Calculated properties

Ta₂NbPN₂ in Pm, no. 6 by SevenNet-l3i5 (machine-learned potential) → E_f -0.88 eV/atom
rutile-type zirconium(IV) oxide by GGA-PBE → E_f -3.42 eV/atom; vs lab value: ZrO2 (phase not stated): formation enthalpy = -1100 kJ/mol (298 K)